Formula, Space group, System, Theory, Remark, Magnetization M [μB/atom]
AgCu4CoSn2, Pmm2, "+2% biaxial strain in the (010) plane, other dimensions held", optPBE-vdW, doubtful, 0.1
double perovskite Ba2GdSbO6, -, -, SCAN+rVV10, -, 0.7
monoclinic FeNb2TeS5, Cm, -, r²SCAN, -, 0.3
monoclinic Au2Co2TeO6, C2/m, -, optB86b-vdW+SOC, -, 0.5
trigonal BaRuGeO6, P312, -, LDA, -, 0.1
tetragonal VFeNi2, P4/mmm, (001) in-plane biaxial strain of -0.5%, BEEF-vdW, doubtful, 0.2
tetragonal CoSnF6, I4/m, FM ordering, PBEsol, -, 0.4
tetragonal VRuCu2, P4/mmm, -, PBEsol, -, 0.0